We ran r2SCAN meta-GGA on LaAuO3 (P21/m) and found that its hole mass (harmonic mean over directions) is 1.893 m_e.

We ran DD-r2SCANH on K3Tl2InI6 (Cm) and found that its calculated band gap is 4.2 eV.

When Mg2AsI (R3m) is calculated with DFT (PBEsol), the lowest optical phonon at the zone centre (negative if imaginary) is 35.89 cm⁻¹.

We ran LDA+SOC on NaLiTa2S4 (P-3m1) ((0001) in-plane biaxial strain of -0.5%) and found that its calculated smallest direct gap is 1.562 eV.

When MgVO3 (Cmcm) is calculated with HISS, the mean electron mass is 2.08 electron masses.

We ran PET-OMAD-S (machine-learned potential) on Ru2InSn (P4/mmm) and found that its elastic constant C44 is 84.37 GPa, its Poisson's ratio (Hill average) is 0.295, its longitudinal speed of sound in a polycrystal is 5.061 km/s, its transverse speed of sound in a polycrystal is 2.728 km/s and its elastic Debye temperature is 358.5 K.

When Sn2GePb5 (R3m) is calculated with DFT-LDA, the density of states within about 0.2 eV of the Fermi level is 0.259 states/eV per atom.

We ran optB88-vdW on Hf2ZnCu (P4/mmm) and found that its density of states within about 0.2 eV of the Fermi level is 1.078 states/eV per atom and its mean Fermi velocity is 2.255 10⁵ m/s.